Computed values

[HISS] LiSr3IrO6 [R-3c], Co on the Ir site, substitution level 1/4: cell spin magnetic moment = 8 μB, largest atomic spin magnetic moment = 1.537 μB
[rVV10] hexagonal GaTe [P6_3/mmc], P on the Te site, substitution level 1/16: substitution energy E_sub = 0.67 eV
[DFT (PBEsol)] ScAlO3 perovskite [Pnma], Se on the Al site, substitution level 1/8: cell spin magnetic moment = 1 μB, largest atomic spin magnetic moment = 0.266 μB
[DFT-LDA] TiIrCoGe [I-4m2] (remark: doubtful: it includes the strain energy of another functional's geometry): ΔHf = -0.62 eV atom⁻¹
[hybrid DFT (HSE06)] AuAl [Pnma], (100) surface, 15.5 Å film (remark: doubtful: it includes the strain energy of another functional's geometry): surface energy σ = 1.18 J/m²
[WC] CuBiMo2O8 [P1], neutral interstitial Bi, 36-atom cell, μi = μi(pure element) (remark: doubtful: it includes the strain energy of another functional's geometry): formation energy E_f = 2.00 eV
[DFT (r2SCAN)] Sr2SnO4 [P4_2/ncm], Se on the O site (site 2 of 3), substitution level 1/16: a-axis length = 6.048 Å, c lattice constant = 12.24 Å, mean dopant–neighbour distance over the 2 closest atoms = 2.491 Å, change in average atomic volume = 7.428 %
[HSE12] orthorhombic YAlO3: calculated largest gap near EF = 7.973 eV, calculated electronic gap between occupied and empty levels = 7.973 eV
[DFT (PBEsol)] Mn2PtNi9 [Cmmm], neutral C interstitial, 24-atom cell: DOS within ~0.4 eV of EF = 1.248 states/eV per atom, degree of spin polarisation around EF = -3.73 %, cell spin magnetic moment = 19.43 μB, largest atomic spin magnetic moment = 3.242 μB
[hybrid DFT (HSE06)] Ni5Si [P-62m], Ag on the Ni site (next to 9 Ni and 3 Si), substitution level 1/30: DOS within ~0.4 eV of EF = 0.682 states/eV per atom
[DFT (r2SCAN)] CrMo2CN2 [P-6m2], (11-20) surface plane, thickness t = 8.5 Å: ⟨dNN⟩ = 2.026 Å, separation of the film's two opposite outermost atomic planes = 7.018 Å, shortest nearest-neighbor distance = 1.872 Å
[DFT (r2SCAN)] WPt2, (010) film, about 8 Å thick, with Au for the outermost Pt: work function = 5.14 eV
[hybrid DFT (HSE06)] TaB2 [I4_1/amd], (100) surface plane, thickness t = 7.9 Å (remark: doubtful: it includes the strain energy of another functional's geometry): surface energy σ = 2.61 J/m²
[DFT (r2SCAN)] InGaTe3 [P2_1/c], (001) surface plane, thickness t = 11.0 Å: EA = 4.24 eV
[DFT (PBEsol)] Cs2ZrO3 [Cmcm], Ta on the Zr site, substitution level 1/6: substitution energy E_sub = 2.30 eV
[MGGAC] Sr2Cu3Al6, (10-10) film, about 13 Å thick (on the ordered crystal's own axes), with Ni for the outermost Cu: work function = 2.94 eV